Calculated properties

Formula	Symmetry	System	Theory	Result
HgZn2SeTe2	P3m1	+4.5% biaxial strain in the (10-10) plane	DFT-r2SCAN	energy relative to the unstrained cell 29.41 meV/atom; mean in-plane stress, positive in tension 3.481 GPa
Al$_9$Pt$_2$	P2$_1$/c, monoclinic	+2.25% biaxial strain parallel to (001)	PET-OMat-S (machine-learned potential)	volume 17.2 Å³/atom
GaSc$_3$N$_4$	R$\bar{3}$m, rhombohedral	-1.2% biaxial strain parallel to (0001)	LDA (VWN)	calculated smallest direct gap 1.349 eV
MgLi$_4$	C2/m, monoclinic	+3% biaxial strain parallel to (001)	rSCAN	calculated band gap 0.00 eV